Calculated properties

Q: What does DFT (r2SCAN) give for calcium metastannate in Cmcm, orthorhombic (at a temperature of 300 K)?
A: The 50% thermal conductivity accumulation frequency at 100 nm grain size is 127 cm⁻¹ and the 90% thermal conductivity accumulation frequency at 100 nm grain size is 303 cm⁻¹.

Task: estimate the PBEsol + spin-orbit coupling result for SnGaSr in P63/mmc, hexagonal.
Answer: SC transition temperature (mu star = 0.10) 0.00 K and SC transition temperature (mu star = 0.16) 0.00 K

Task: estimate the DFT (r2SCAN) result for CuAuF4 in P-1 (at 300 K).
Answer: κ_ph ∥ a 0.92 W/m·K, lattice contribution to the b-axis thermal conductivity 1.3 W/m·K and lattice part of the thermal conductivity along c 2.0 W/m·K

Q: What does DFT (r2SCAN) give for antiperovskite Ca3GeN?
A: The F_vib including zero-point energy at 50 K is 36 meV/atom, the F_vib including zero-point energy at 100 K is 33 meV/atom, the F_vib including zero-point energy at 200 K is 15 meV/atom, the F_vib including zero-point energy at 298 K is -13 meV/atom, the F_vib including zero-point energy at 600 K is -140 meV/atom and the F_vib including zero-point energy at 1000 K is -367 meV/atom.

Q: What does r2SCAN+U give for NiAgF3 in Pnma, orthorhombic (remark: without LO-TO splitting)?
A: The highest Γ-point phonon frequency is 514 cm⁻¹.

Q: What does r2SCAN+U give for MgFeSiO4 in Pnma?
A: The one-dimensional r.m.s. amplitude of vibration of magnesium atoms at 298 K is 0.076 Å, the one-dimensional r.m.s. amplitude of vibration of iron atoms at 298 K is 0.073 Å, the one-dimensional r.m.s. amplitude of vibration of silicon atoms at 298 K is 0.063 Å and the one-dimensional r.m.s. amplitude of vibration of oxygen atoms at 298 K is 0.076 Å.

Q: What does DFT (r2SCAN) give for Ca2PN3 in Cmce?
A: The most intense Raman peak is 449 cm⁻¹, the area percentage of the strongest Raman peak is 12, the scattering efficiency of the strongest Raman-active phonon is 44 ×10⁻⁹ per cm per sr, the total Raman scattering efficiency is 360 ×10⁻⁹ per cm per sr and the ⟨ε_∞⟩ is 4.77.

Q: What does r2SCAN and HSE06 give for Al2MnSeS3 in P1, triclinic (remark: signs depend on the cell's orientation)?
A: The piezoelectric stress coefficient e11 is -0.01 C/m², the piezoelectric stress coefficient e12 is -0.01 C/m², the piezoelectric stress coefficient e13 is -0.02 C/m², the piezoelectric stress coefficient e14 is 0.13 C/m², the piezoelectric stress coefficient e15 is -0.02 C/m² and the piezoelectric stress coefficient e16 is 0.00 C/m².